Task: estimate the LDA+U result for Ca2CuIO2 (R-3m).
Answer: volume 19.3 Å^3/atom